compound & case & theory & remark & lowest principal value of the elastic dipole (positive if it expands the crystal) (charge 0) [eV] & middle principal value of the elastic dipole (positive if it expands the crystal) (charge 0) [eV] & highest principal value of the elastic dipole (positive if it expands the crystal) (charge 0) [eV] \\
\hline
zincblende ZnTe & tellurium divacancy (V(Te)–V(Te)), global-minimum configuration found for each charge state & DD-r²SCAN & not checked against measurements & -11.5 & -7.6 & -3.6 \\